Simulation summary

crystal	symmetry	functional	calculated band gap [eV]
NiTa2Cl12	P-1	evGW0@r2SCAN	4.63